tetragonal ZrTi2Ru3 intermetallic (P4/mmm, no. 123) / DFT (r2SCAN) / density of states within about 0.2 eV of the Fermi level 0.243 states/eV per atom
Ta2WMo6 intermetallic, (100) surface slab, about 12 Å thick (on the ordered crystal's own axes), with Nb for the outermost Mo / HISS+SOC / density of states within about 0.2 eV of the Fermi level 0.401 states/eV per atom
tetragonal Fe4Pt4Ni intermetallic (I4/mmm, no. 139), (100) slab, 16.1 Å film / HISS / density of states within about 0.2 eV of the Fermi level 0.227 states/eV per atom / spin polarisation near the Fermi level 4.66 % / largest spin moment on one atom 3.458 μB
monoclinic Fe5Rh intermetallic (C2/m, no. 12), (100) slab, 8.6 Å film / hybrid DFT (HSE06) / density of states within about 0.2 eV of the Fermi level 0.322 states/eV per atom / spin polarisation near the Fermi level -24.66 % / largest spin moment on one atom 3.385 μB
orthorhombic titanium zinc oxide (Ti2ZnO) (Cmcm, no. 63) / DFT (PBEsol) / density of states within about 0.2 eV of the Fermi level 0.720 states/eV per atom / shear modulus (Hill average) 81.95 GPa / Young's modulus (Hill average) 210.4 GPa / Poisson's ratio (Hill average) 0.284 / longitudinal speed of sound in a polycrystal 6.728 km/s / transverse speed of sound in a polycrystal 3.695 km/s
CoNbGe2 (P4/nmm) / r2SCAN+rVV10 / density of states within about 0.2 eV of the Fermi level 0.479 states/eV per atom
tetragonal Hf5MoRu4 intermetallic (P4/mmm, no. 123), (101) slab, 6.3 Å film / vdW-DF-C09 / density of states within about 0.2 eV of the Fermi level 0.684 states/eV per atom
tetragonal lanthanum cobalt silicide (LaCoSi3) (I4mm, no. 107), (100) slab, 6.2 Å film / DFT (PBEsol) / density of states within about 0.2 eV of the Fermi level 0.494 states/eV per atom
Nb2Co2In (P4/mbm), (100) surface, 10.5 Å film / vdW-DF / density of states within about 0.2 eV of the Fermi level 0.924 states/eV per atom
monoclinic SnZrS2Te2 (Pm, no. 6) / SOGGA / density of states within about 0.2 eV of the Fermi level 0.270 states/eV per atom
tetragonal neodymium scandium germanide (NdScGe) (I4/mmm, no. 139), (001) slab, 7.9 Å film / DFT (r2SCAN) / density of states within about 0.2 eV of the Fermi level 1.854 states/eV per atom / spin polarisation near the Fermi level 90.15 % / largest spin moment on one atom 3.420 μB
TiIrAu intermetallic, (100) surface slab, about 13 Å thick (on the ordered crystal's own axes), with Cu for the outermost Au / DFT (PBEsol) / density of states within about 0.2 eV of the Fermi level 0.827 states/eV per atom
MoAl intermetallic, (100) surface slab, about 8 Å thick, with Ti for the outermost Al / DFT (r2SCAN) / density of states within about 0.2 eV of the Fermi level 0.759 states/eV per atom
tetragonal tantalum molybdenum carbide (Ta3Mo3C4) (P4mm, no. 99), (110) slab, 6.6 Å film / hybrid DFT (HSE06) / density of states within about 0.2 eV of the Fermi level 0.350 states/eV per atom
GaSnTe (R-3m), sheet, 2 layers / r2SCAN+D3(BJ) / density of states within about 0.2 eV of the Fermi level 0.049 states/eV per atom
rhombohedral BaIr intermetallic (R-3m, no. 166), (11-20) slab, 6.5 Å film / DFT (LDA) / density of states within about 0.2 eV of the Fermi level 1.001 states/eV per atom / largest spin moment on one atom 0.000 μB